Task: estimate the DFT (PBEsol) result for half-Heusler SnPtSc.
Answer: formation energy -1.03 eV per atom